Within SevenNet-0 (machine-learned potential), Ir5Ni (space group P4/mmm) (+2% biaxial strain in the (110) plane) is found to have an energy difference ΔE with respect to the unstrained lattice of 6.667 meV per atom and a ⟨σ_∥⟩ (tension positive) of 3.684 GPa.

Within r²SCAN, Pd2In3 (space group P-3m1) (+2.4% uniaxial strain along [0001], other dimensions held) (remark: doubtful) is found to have an energy difference ΔE with respect to the unstrained lattice of 5.999 meV per atom.

Within LDA, Ag2HgSnS2Se2 (space group Fmm2) (+2.4% biaxial strain in the (001) plane, other dimensions held) is found to have an energy difference ΔE with respect to the unstrained lattice of 10.98 meV per atom and a ⟨σ_∥⟩ (tension positive) of 2.798 GPa.

Lu2C3N6 (space group R32) (+0.75% biaxial strain in the (10-10) plane) was studied in AM05, where its energy difference ΔE with respect to the unstrained lattice equals 0.709 meV per atom and its ⟨σ_∥⟩ (tension positive) equals 1.227 GPa.

Within TM, ScGaAl2N4 (space group Cmmm) (-1.2% uniaxial strain along [100]) is found to have an energy difference ΔE with respect to the unstrained lattice of 1.789 meV per atom and a longitudinal stress in uniaxial tension (+) or compression (−) of -4.784 GPa.

Within PBEsol, ordered In0.5Al0.5N (space group R-3m) (+3.6% biaxial strain in the (0001) plane, other dimensions held) is found to have an energy difference ΔE with respect to the unstrained lattice of 40.90 meV per atom and a ⟨σ_∥⟩ (tension positive) of 16.53 GPa.

Within r2SCAN+rVV10, gamma-InSe (space group R3m) (+3.38% shear strain between [1-100] and [11-20]) is found to have an energy difference ΔE with respect to the unstrained lattice of 2.504 meV per atom and a σ_shear of 0.805 GPa.

Zr2Te3SeCl4 (space group Cm) (+3% shear strain between [100] and [010]) was studied in PBEsol (remark: doubtful: it relaxed to a cell whose proportions differ from the given one's by over 8%), where its energy difference ΔE with respect to the unstrained lattice equals 1.909 meV per atom and its σ_shear equals 0.729 GPa.

ZnAl2Se4 (space group I-42m) (-2% biaxial strain in the (110) plane) was studied in r²SCAN, where its energy difference ΔE with respect to the unstrained lattice equals 6.829 meV per atom and its ⟨σ_∥⟩ (tension positive) equals -2.348 GPa.

Mo (space group Im-3m) (-1% uniaxial strain along [110]) was studied in spline MEAM (force field), where its energy difference ΔE with respect to the unstrained lattice equals 1.366 meV per atom and its longitudinal stress in uniaxial tension (+) or compression (−) equals -2.760 GPa.

Within PBEsol, CdZnS2 (space group P3m1) (+2% biaxial strain in the (0001) plane) is found to have an energy difference ΔE with respect to the unstrained lattice of 5.444 meV per atom and a ⟨σ_∥⟩ (tension positive) of 2.148 GPa.

Li2O (space group Fm-3m) (+0.8% uniaxial strain along [110]) was studied in LDA, where its energy difference ΔE with respect to the unstrained lattice equals 0.171 meV per atom and its longitudinal stress in uniaxial tension (+) or compression (−) equals 1.397 GPa.

Within optPBE-vdW, TiSn3S3Se5 (space group P3m1) (-0.8% uniaxial strain along [1-100]) is found to have an energy difference ΔE with respect to the unstrained lattice of 0.491 meV per atom and a longitudinal stress in uniaxial tension (+) or compression (−) of -0.797 GPa.

ZrFe4Au (space group F-43m) (-0.5% biaxial strain in the (001) plane) was studied in EAM (force field), where its energy difference ΔE with respect to the unstrained lattice equals 0.634 meV per atom and its ⟨σ_∥⟩ (tension positive) equals -1.516 GPa.

Within HISS, Sr4Sc4In3Ga (space group I4mm) (+2% uniaxial strain along [110]) is found to have an energy difference ΔE with respect to the unstrained lattice of 2.794 meV per atom and a longitudinal stress in uniaxial tension (+) or compression (−) of 1.417 GPa.

Within MACE-MPA-0 (machine-learned potential), KCaBiI6 (space group P312) (+0.8% biaxial strain in the (0001) plane) is found to have an energy difference ΔE with respect to the unstrained lattice of 0.398 meV per atom and a ⟨σ_∥⟩ (tension positive) of 0.161 GPa.